DFT results

AM05 run on Mg2Co3Ga [R-3m, No. 166], (0001) biaxial strain, ε = +1% finished: theoretical E_g = 0.00 eV
HSE06 run on Zn4Se2STe [Cm, No. 8] (remark: doubtful: it includes the strain energy of another functional's geometry) finished: Zn4S3Te–Zn4Se3Te mixing energy (Cm endmembers as reference) = 5.384 meV per atom
PBEsol run on LaYGaIn [F-43m, No. 216] finished: density of electronic states g(E) within roughly 0.2 eV on either side of the Fermi level = 0.528 states/eV per atom, ⟨v_F⟩ = 4.201 10⁵ m/s, Hill-averaged shear modulus G_H = 29.79 GPa, polycrystalline Young's modulus (Hill) = 76.96 GPa, stiffness matrix element C11 = 80.39 GPa, stiffness matrix element C12 = 52.16 GPa
PET-OMat-S (machine-learned potential) run on Cs2MgTiTe4 [I-42m, No. 121] finished: Hill-averaged shear modulus G_H = 7.21 GPa, polycrystalline Young's modulus (Hill) = 18.62 GPa, stiffness matrix element C11 = 25.42 GPa, stiffness matrix element C12 = 8.93 GPa, stiffness matrix element C13 = 6.16 GPa, stiffness matrix element C33 = 42.67 GPa